Calculated properties

HSE gives LiIn₂NbO₆ (R3, no. 146) a computed electronic band gap of 4.47 eV. r2SCAN+SOC gives W₂VMoC₄ (R3m, no. 160) (with the lattice vectors of Ti₂VMoC₄) a DOS within ~0.2 eV of E_F of 0.534 states/eV per atom. GGA-PBEsol gives BaAl₅ (P6/mmm, no. 191) a DOS within ~0.2 eV of E_F of 0.447 states/eV per atom, a free-carrier plasma energy averaged over all directions of 5.862 eV, an intraband plasma energy for polarisation parallel to the basal plane of 6.780 eV, a Drude plasma energy ħω_p along the c axis of 3.337 eV, a ⟨ρλ⟩ (orientational average) of 12.62 10⁻¹⁶ Ω m² and an ab-plane ρ × λ of 9.896 10⁻¹⁶ Ω m². r²SCAN predicts that GaSbO₄ (F4̄3m, no. 216) (remark: doubtful) has a hole effective mass (harmonic mean over directions) of 2.578 mₑ. GGA-PBEsol predicts that KLaTl₂I₆ (R3, no. 146) (remark: without LO-TO splitting) has a top zone-centre optical mode of 130 1/cm. mBEEF gives CsPbO₆I (P312, no. 149) an atomic volume of 19.6 Å^3/atom. MACE-MPA-0 (machine-learned potential) predicts that RbLiCd₃O₄ (Cm, no. 8) has a G_Hill of 24.42 GPa, a VRH Young's modulus of 64.42 GPa, a VRH Poisson's ratio of 0.319, a polycrystalline P-wave velocity of 4.073 km s⁻¹, a transverse sound velocity v_t of the polycrystalline aggregate of 2.098 km s⁻¹ and a Debye temperature from elastic constants of 275.2 K. HSEsol predicts that ω-Nb (+1.5% uniaxial deformation along [11̄00]) has a DOS within ~0.2 eV of E_F of 0.816 states/eV per atom, a mean Fermi velocity ⟨v_F⟩ of 5.479 10⁵ m/s, an energy difference ΔE with respect to the unstrained lattice of 2.177 meV per atom and a uniaxial stress σ (positive in tension) of 2.975 GPa. GGA-PBEsol gives Sn₄SiGe₅ (R3m, no. 160) a DOS within ~0.4 eV of E_F of 0.094 states/eV per atom, an ω_max(Γ) of the simulation cell of 360.8 1/cm and an energy relative to the composition-weighted average of Sn₂Si₃ and Sn₂Ge₃ in their R3m forms of 3.049 meV per atom. HSE predicts that NaLaVO₄ (P4/nmm, no. 129) (remark: not the ground state) has a computed electronic band gap of 2.47 eV. r²SCAN gives InGa₄P₃As₂ (R3m, no. 160) (+1.5% strain along [112̄0], no Poisson relaxation) a computed electronic band gap of 1.06 eV. DFT-LDA gives YInSc₂Al₂N₆ (Cm, no. 8) (remark: doubtful: it includes the strain energy of another functional's geometry) a heat of formation of -1.74 eV atom⁻¹. r²SCAN predicts that Na₂ThAs₂ (P3̄m1, no. 164) has a frequency of the lowest Γ-point optical mode (negative values denote imaginary frequencies) of 103.7 1/cm, a mean electronic dielectric constant ε_∞ of 8.684 and a static refractive index n(0) averaged over directions of 2.947. r²SCAN predicts that CdSn₂O₅ (Cmcm, no. 63) (remark: doubtful) has a hole effective mass (harmonic mean over directions) of 1.282 mₑ. PET-OMat-S (machine-learned potential) gives In2Ga4P3As3 (P3m1) a bulk modulus of 61 GPa. GGA-PBEsol predicts that Ge₂BiSbSe₅ (Cm, no. 8) has a lattice parameter a of 12.67 Å, a b-axis length of 5.685 Å, a lattice parameter c of 8.952 Å, a D_calc of 6.216 g/cm3, an avg. NN distance r_NN of 2.663 Å and an interaxial angle β in the conventional cell of 133.8 °. GGA-PBEsol gives Zn2SnO4 (I-42m) a frequency of the lowest Γ-point optical mode (negative values denote imaginary frequencies) of 121.8 1/cm. HSE gives KCdCl2Br (P4/mmm) a lattice parameter a of 5.206 Å, a lattice parameter c of 5.540 Å, a D_calc of 3.344 g/cm3, an avg. NN distance r_NN of 2.852 Å and an average distance between K and its 12 nearest neighbours of 3.761 Å. PET-OMat-S (machine-learned potential) gives Hf3Cu2Zn (P4/mmm) a G_Hill of 32.10 GPa, a VRH Young's modulus of 88.37 GPa, an elastic stiffness coefficient c11 of 140.0 GPa, an elastic stiffness coefficient c12 of 108.2 GPa, an elastic stiffness coefficient c13 of 110.3 GPa and an elastic stiffness coefficient c33 of 137.2 GPa. vdW-DF3-opt1 gives Ti₂NAs (R3m, no. 160) an atomic volume of 12.7 Å^3/atom. r²SCAN predicts that ZrCuAl (P6₃/mmc, no. 194) has a DOS within ~0.2 eV of E_F of 0.747 states/eV per atom, a free-carrier plasma energy averaged over all directions of 3.832 eV, an intraband plasma energy for polarisation parallel to the basal plane of 3.643 eV, a Drude plasma energy ħω_p along the c axis of 4.185 eV, a ⟨ρλ⟩ (orientational average) of 13.67 10⁻¹⁶ Ω m² and an ab-plane ρ × λ of 15.72 10⁻¹⁶ Ω m². rVV10 gives CSe (P2₁3, no. 198) a computed minimum direct band gap of 1.585 eV. optB88-vdW predicts that CsRbOsO₂F₄ (Cm, no. 8) ((001) plane strained biaxially by +1.5%) has a computed minimum direct band gap of 1.305 eV. HSE gives LaLuCu₂O₂Te₂ (P4mm, no. 99) an effective mass of electrons of 1.20 mₑ. r²SCAN predicts that Cd2Zn3S2Se3 (Imm2) has an ε_s of 9.6. HSEsol gives Hf₅Zn (P4/mmm, no. 123) an atomic volume of 20.8 Å^3/atom. GGA-PBEsol gives Pb₅S₄Te (R3̄m, no. 166) ((112̄0) plane strained biaxially by +2%) an energy difference ΔE with respect to the unstrained lattice of 6.682 meV per atom and a ⟨σ_∥⟩ (tension positive) of 1.919 GPa. HSE gives Ba4Pt (Pm-3m) a DOS within ~0.2 eV of E_F of 0.682 states/eV per atom, a G_Hill of 10.36 GPa, a VRH Young's modulus of 25.83 GPa, an elastic stiffness coefficient c11 of 31.04 GPa, an elastic stiffness coefficient c12 of 9.96 GPa and an elastic stiffness coefficient c44 of 10.24 GPa. r²SCAN gives Hf₄ZnCu (P4/mmm, no. 123) a heat of formation of -0.17 eV atom⁻¹. HSE06+D3(BJ) predicts that Tl2Ga2S3Te (P3m1) has an effective mass of electrons of 0.13 mₑ. r2SCAN-L predicts that MoMnIrNi (Pmmm, no. 47) (remark: doubtful) has a net spin moment of 0.43 Bohr magnetons per atom. HSE predicts that MoV2S6 (R-3) (+2.4% uniaxial strain along [11-20]) has a computed electronic band gap of 0.00 eV.